Calculated properties

transition-state theory on rev-vdW-DF2//r2SCAN+rVV10 (no better than guessing on published processes) predicts that the initial uptake of MoCl5 after the inhibitor (dimethylamino)trimethylsilane (100 Pa; a full layer wherever it stays) on bare Mo(110) versus β-Si3N4(0001) with 6.0 OH and 6.0 NH per nm² (at 10 Pa precursor) (remark: this method missed its lab check on sticking probabilities; first steps on ideal surfaces, not a film's selectivity; the slab has a lower form; this approach missed its lab check on selectivity; uptake on Mo(110) may be too high; uptake on hydroxylated Si3N4 is rough) has a decimal log of the ratio of uptake rates on Mo(110) and on OH-terminated Si3N4 at 250 °C of 20.5, a decimal log of the ratio of uptake rates on Mo(110) and on OH-terminated Si3N4 at 400 °C of 16.9 and a decimal log of the ratio of uptake rates on Mo(110) and on OH-terminated Si3N4 at 550 °C of 14.6.